| crystal | case | theory | remark | gain of s electrons in the atom's sphere (relative to the same atom without the defect) |
|---|---|---|---|---|
| InGaZnO4 (amorphous, low density, 4.75 g/cm³) | In atom (with a share of the trapped electrons; neighbours O at 2.08, 2.11, 2.14 and 2.15 Å; nearest metal In at 2.96 Å; 1.88 Å from the defect) at an O vacancy (charge 0; the missing O was bonded to 3 In; nearest metals In at 1.7 Å, In at 1.9 Å, In at 2.0 Å, Zn at 3.1 Å and Zn at 3.4 Å) | r2SCAN | a learned potential made the glass | 0.05 |